First-principles data

Compound & Case & Theory & Remark & Reaction enthalpy ΔH at T = 298 K [eV] \\
\hline
reaction Ru(CH3)Cp(CO)2(g) + chd(g) → Ru(s) + C6H6(g) + CpH(g) + 2 CO(g) + CH4(g) & chd: 1,3-cyclohexadiene & CCSD(T) with measured sublimation enthalpies & - & 0.19 \\
the reaction MoCl5(g) + 5/2 SiH4(g) → Mo(s) + 5/2 SiCl2(g) + 5 H2(g) & - & ωB97M-V with measured sublimation enthalpies & this method missed its lab check & -1.49 \\
reaction MoCl4(g) + Si3H8(g) → MoSi2(s) + SiCl4(g) + 4 H2(g) & - & CCSD(T) with measured sublimation enthalpies and rev-vdW-DF2's formation energy of the solid & - & -6.02 \\
reaction 3 Ir(EtCp)(cod)(g) + 5 SiH4(g) → Ir3Si5(s) + 3 cyclo[C(CHCH3)CHCHCHCH](g) + 6 C2H4(g) + 3 C2H2(g) + 5/2 H2(g) + 6 CH4(g) & cod: 1,5-cyclooctadiene & CCSD(T) with measured sublimation enthalpies and rev-vdW-DF2's formation energy of the solid & - & 0.93 \\
reaction Ni(acac)2(g) + 5 AlH(CH3)2(g) → NiAl3(s) + 2 AlH2(acac)(g) + 2/7 CH2CCHCCH(g) + 29/14 H2(g) + 60/7 CH3(g) & acac: acetylacetonate & ωB97M(2) with measured sublimation enthalpies and rev-vdW-DF2's formation energy of the solid & the same calculation in ωB97M-V missed its lab check & 10.56 \\
the reaction Ir(CH2CHCHCH2)Cp(g) + 7/2 H2(g) → Ir(s) + 9/2 C2H4(g) & - & ωB97M-V with measured sublimation enthalpies & this method missed its lab check & -0.43 \\
reaction RhCl(CO)2(g) + Al(CH3)3(g) → Rh(s) + Al(CH3)2Cl(g) + 2 CO(g) + CH3(g) & - & ωB97M-V with measured sublimation enthalpies & this method missed its lab check & -0.24 \\
reaction NiCp2(g) + 3 SiH2Cl2(g) → NiSi(s) + 2 SiCl2(g) + 5 C2H2(g) + 2 H2(g) + 2 HCl(g) & - & CCSD(T) with measured sublimation enthalpies and rev-vdW-DF2's formation energy of the solid & - & 12.36 \\
reaction 1/2 [Cu(iPr-amd)]2(g) + 3/2 [AlI3]2(g) + 11/2 H2(g) → CuAl2(s) + AlH2(iPr-amd)(g) + 9 HI(g) & iPr-amd: N,N'-diisopropylacetamidinate & ωB97M-V with measured sublimation enthalpies and rev-vdW-DF2's formation energy of the solid & this method missed its lab check & 8.25 \\
reaction 2 Ru(EtCp)2(g) + 3 SiH4(g) → Ru2Si3(s) + 8/3 cyclo[C(CHCH3)CHCHCHCH](g) + 8/3 C2H4(g) + 4 CH4(g) & - & CCSD(T) with measured sublimation enthalpies and rev-vdW-DF2's formation energy of the solid & - & -2.59 \\
reaction Ir(EtCp)(cod)(g) + AlH(CH3)2(g) → IrAl(s) + 17/7 cyclo[C(CCH2)CHCHCHCH](g) + 47/7 H2(g) & cod: 1,5-cyclooctadiene & CCSD(T) with measured sublimation enthalpies and rev-vdW-DF2's formation energy of the solid & - & 5.76 \\
reaction Ru(Me-amd)2(CO)2(g) + 6 Al(CH3)3(g) → RuAl6(s) + 2 CH3CHNCH3(g) + CH2NH(g) + HCN(g) + 2 CO(g) + 18 CH3(g) & Me-amd: N,N'-dimethylacetamidinate & CCSD(T) with measured sublimation enthalpies and rev-vdW-DF2's formation energy of the solid & - & 31.60 \\